DFT results

crystal & space group & method & result \\
\hline
Ti$_2$VC$_2$ & C2/m & r²SCAN & highest phonon frequency 711 cm-1; mean phonon frequency 409 cm-1; Debye temperature of the mean phonon frequency 785 K; widest phonon gap 173 cm-1; zero point energy 76.1 meV/atom; isochoric specific heat at 298 K 0.525 J/(g K) \\
Bi$_2$CrO$_6$ & Aea2 & r²SCAN & highest phonon frequency 993 cm-1; highest longitudinal phonon frequency at gamma 993 cm-1; mean phonon frequency 325 cm-1; Debye temperature of the mean phonon frequency 623 K; widest phonon gap 275 cm-1; zero point energy 60.4 meV/atom \\